DFT results

Ir(111)-(2×2)-O (θ = 1/4, fcc sites), surface Ir atom (bonded to 9 Ir, and to Br of the adsorbate; 1.2 Å below the adsorbate-free surface's top heavy atom) beside adsorbed atomic Br, coverage 0.98 per nm²
functional: r2SCAN ΔSCF on r2SCAN+rVV10 geometries
E$_{B}$(Ir 4f7/2) (E$_{F}$ = 0, calibrated to one experimental line): 60.50 eV
Ir 4f7/2 chemical shift referenced to the substrate's own Ir 4f7/2 line: -0.31 eV
initial-state contribution to the Ir 4f7/2 core-level shift relative to the substrate peak: -0.36 eV
relaxation contribution to the Ir 4f7/2 chemical shift with respect to the substrate peak: 0.05 eV